DFT results

compound & functional & remark & reaction barrier measured from the adsorbed reactant [eV] \\
\hline
reaction Mo((CH3)3CN)(N(CH3)2)2* → Mo(N(CH3)2)2* + (CH3)3CN* on Mo(321) & r²SCAN+rVV10//rev-vdW-DF2 & the same calculation in rev-vdW-DF2 missed its lab check & 0.37 \\
the reaction cyclo[CCHCHCHCHCH]* → cyclo[CCCHCHCHCH]* + H* on Ru(10-11) & r²SCAN+rVV10//rev-vdW-DF2 & the same calculation in rev-vdW-DF2 missed its lab check & 0.50 \\